First-principles data

orthorhombic intermetallic CaAuGa2Al in Imm2 was studied in DFT-r2SCAN, where its interband ε2 (0.5 eV) equals 24, its interband ε2 (0.75 eV) equals 13, its interband ε2 (1 eV) equals 13, its interband ε2 (1.25 eV) equals 15, its interband ε2 (1.5 eV) equals 18 and its interband ε2 (2 eV) equals 30.
La3Ir3Sb4 in I-43d was studied in DFT-r2SCAN, where its interband ε2 (0.5 eV) equals 65, its interband ε2 (0.75 eV) equals 46, its interband ε2 (1 eV) equals 19, its interband ε2 (1.25 eV) equals 19, its interband ε2 (1.5 eV) equals 17 and its interband ε2 (2 eV) equals 8.6.
Within DFT-r2SCAN, tetragonal scandium platinum zinc silicide Sc2Pt4ZnSi3 in P-4m2 is found to have an interband ε2 (0.5 eV) of 77, an interband ε2 (0.75 eV) of 38, an interband ε2 (1 eV) of 27, an interband ε2 (1.25 eV) of 21, an interband ε2 (1.5 eV) of 17 and an interband ε2 (2 eV) of 13.
La2PdZn3Al4 in P-4m2 was studied in DFT-r2SCAN, where its interband ε2 (0.5 eV) equals 63, its interband ε2 (0.75 eV) equals 31, its interband ε2 (1 eV) equals 25, its interband ε2 (1.25 eV) equals 21, its interband ε2 (1.5 eV) equals 26 and its interband ε2 (2 eV) equals 23.